Computed values

HSE06 run on ordered Ga0.5Al1.5NBi in Cmm2 finished: min. optical phonon freq. at Γ (imag. as negative) = -80.83 cm⁻¹
r2SCAN+D3(BJ) run on t-zirconia, +4.5% shear strain between [100] and [001] finished: min. optical phonon freq. at Γ (imag. as negative) = 120.3 cm⁻¹, mean high-frequency relative permittivity = 5.070, n_avg (long-wavelength limit, mean over directions) = 2.252 [experimental value: ZrO2 (tetragonal, P42/nmc): refractive index = 2.05 (film, visible region, approximate); unstrained ZrO2 (tetragonal, P42/nmc): electronic permittivity = 4.9 (orientation average)]
r2SCAN+D3(BJ)-ATM run on lanthanum orthoantimonate in I41/a finished: min. optical phonon freq. at Γ (imag. as negative) = 84.52 cm⁻¹, mean high-frequency relative permittivity = 4.040, n_avg (long-wavelength limit, mean over directions) = 2.010, optical anisotropy Δn (ne − no) = -0.020
GGA-PBEsol run on NbPdSi in I4mm finished: min. optical phonon freq. at Γ (imag. as negative) = 125.9 cm⁻¹, ρab (phonon-limited, 300 K) = 51.10 uOhm cm, phonon-limited resistivity along the c axis at 300 K = 138.0 uOhm cm, EPC constant λ = 1.155, electron mean free path at 300 K = 2.997 nm
r²SCAN run on ordered CaAuAs0.5P0.5 in P3m1 (remark: doubtful) finished: min. optical phonon freq. at Γ (imag. as negative) = 41.99 cm⁻¹
rVV10 run on C6N6O3 in P63/m, at 2 GPa finished: min. optical phonon freq. at Γ (imag. as negative) = 75.65 cm⁻¹
HSEsol run on PdAuIn4 in P4/mmm finished: min. optical phonon freq. at Γ (imag. as negative) = 72.12 cm⁻¹
WC run on K2AlTlTe4 in I-42m finished: min. optical phonon freq. at Γ (imag. as negative) = 39.48 cm⁻¹
PET-OMat-S (machine-learned potential) run on VFeP in P63/mmc finished: min. optical phonon freq. at Γ (imag. as negative) = -147.1 cm⁻¹
GGA-PBEsol run on Ti5WGa2 in I4/mmm finished: min. optical phonon freq. at Γ (imag. as negative) = 106.9 cm⁻¹, ρab (phonon-limited, 300 K) = 58.07 uOhm cm, phonon-limited resistivity along the c axis at 300 K = 117.6 uOhm cm, EPC constant λ = 0.715, electron mean free path at 300 K = 1.706 nm
CHGNet 0.3.0+D3(BJ) (machine-learned potential) run on chalcopyrite copper gallium diselenide, +0.8% uniaxial strain along [100] finished: min. optical phonon freq. at Γ (imag. as negative) = 41.11 cm⁻¹
GGA-PBEsol run on SrRhZnAl2 in I4mm finished: min. optical phonon freq. at Γ (imag. as negative) = 108.9 cm⁻¹
r²SCAN run on ordered Mg0.5Cd0.5Sc4Zr in I4/mmm, -0.8% biaxial strain in the (110) plane finished: min. optical phonon freq. at Γ (imag. as negative) = 72.39 cm⁻¹
GGA-PBEsol run on ordered Hf0.25Ti0.75P in Pm-3m finished: min. optical phonon freq. at Γ (imag. as negative) = 96.99 cm⁻¹
rev-vdW-DF2 run on ordered Hf0.5Zr0.5S2 in C2/c finished: min. optical phonon freq. at Γ (imag. as negative) = 60.69 cm⁻¹
GGA-PBEsol run on Sc3In2GaN6 in P3m1, +1.12% shear strain between [1-100] and [0001] finished: min. optical phonon freq. at Γ (imag. as negative) = 55.57 cm⁻¹
GGA-PBEsol run on ordered In0.25Al0.75As0.5Sb0.5 in R3m, -1.5% biaxial strain in the (0001) plane finished: min. optical phonon freq. at Γ (imag. as negative) = 37.91 cm⁻¹
r²SCAN run on BaBi2O6 in P-31m finished: min. optical phonon freq. at Γ (imag. as negative) = 85.98 cm⁻¹, average lattice thermal conductivity at 300 K = 4.352 W/m-K, phonon thermal conductivity perpendicular to the c-axis at 300 K = 5.112 W/m-K, c-axis component of the lattice thermal conductivity tensor at 300 K = 2.832 W/m-K, average lattice thermal conductivity of the isotopically pure crystal at 300 K = 4.359 W/m-K
GGA-PBEsol run on Cs4TlBr5 in I4, -0.5% biaxial strain in the (001) plane finished: min. optical phonon freq. at Γ (imag. as negative) = 27.52 cm⁻¹, mean high-frequency relative permittivity = 2.999, n_avg (long-wavelength limit, mean over directions) = 1.732, optical anisotropy Δn (ne − no) = -0.011
PET-OMAD-S (machine-learned potential) run on CdZn5Se2Te4 in P3m1 finished: min. optical phonon freq. at Γ (imag. as negative) = 23.93 cm⁻¹, average lattice thermal conductivity at 300 K = 6.221 W/m-K, phonon thermal conductivity perpendicular to the c-axis at 300 K = 6.604 W/m-K, c-axis component of the lattice thermal conductivity tensor at 300 K = 5.454 W/m-K, average lattice thermal conductivity of the isotopically pure crystal at 300 K = 6.402 W/m-K
r²SCAN run on ordered CuIn0.5Ga0.5Se2 in I-4, -1% uniaxial strain along [110] finished: min. optical phonon freq. at Γ (imag. as negative) = 60.30 cm⁻¹
PET-OMat-S (machine-learned potential) run on PbHgS2 in Pmc21 finished: min. optical phonon freq. at Γ (imag. as negative) = 16.91 cm⁻¹
PET-OMat-S (machine-learned potential) run on ordered Sb1.5P0.5As2Ga in Imm2 finished: min. optical phonon freq. at Γ (imag. as negative) = -39.91 cm⁻¹
r²SCAN run on Fe6ZnGe in P4/mmm finished: min. optical phonon freq. at Γ (imag. as negative) = 153.8 cm⁻¹
r²SCAN run on Ag3Sb in Pmmn, +0.75% biaxial strain in the (010) plane finished: min. optical phonon freq. at Γ (imag. as negative) = 45.84 cm⁻¹
HSE06 run on NaCl-type scandium monoselenide, +1.5% biaxial strain in the (110) plane finished: min. optical phonon freq. at Γ (imag. as negative) = 222.7 cm⁻¹
PET-OMat-S (machine-learned potential) run on ScPtNiSn in F-43m finished: min. optical phonon freq. at Γ (imag. as negative) = 35.51 cm⁻¹
r2SCAN+D3(BJ)-ATM run on potassium hexaiodotellurate in Fm-3m finished: min. optical phonon freq. at Γ (imag. as negative) = -31.38 cm⁻¹, mean high-frequency relative permittivity = 5.205, n_avg (long-wavelength limit, mean over directions) = 2.281, optical anisotropy Δn (ne − no) = 0.000
r²SCAN run on PbGe7 in P3m1 (remark: metallic, and in good metals electrons carry most of the heat; the lattice part leaves out scattering by electrons, so may be too high) finished: min. optical phonon freq. at Γ (imag. as negative) = 32.64 cm⁻¹, average lattice thermal conductivity at 300 K = 11.94 W/m-K, phonon thermal conductivity perpendicular to the c-axis at 300 K = 14.98 W/m-K, c-axis component of the lattice thermal conductivity tensor at 300 K = 5.846 W/m-K, average lattice thermal conductivity of the isotopically pure crystal at 300 K = 12.93 W/m-K
MACE-MPA-0 (machine-learned potential) run on MgHg2S3 in Cc, +2.4% uniaxial strain along [010] finished: min. optical phonon freq. at Γ (imag. as negative) = 27.05 cm⁻¹
PET-OMAD-S (machine-learned potential) run on ZnInGaS4 in I-4, on the lattice of ZnInGaSe4 finished: min. optical phonon freq. at Γ (imag. as negative) = 88.75 cm⁻¹
r²SCAN run on ordered Ga0.2Al0.8P0.2Sb0.8 in R3m, +3% biaxial strain in the (0001) plane, other dimensions held finished: min. optical phonon freq. at Γ (imag. as negative) = 40.26 cm⁻¹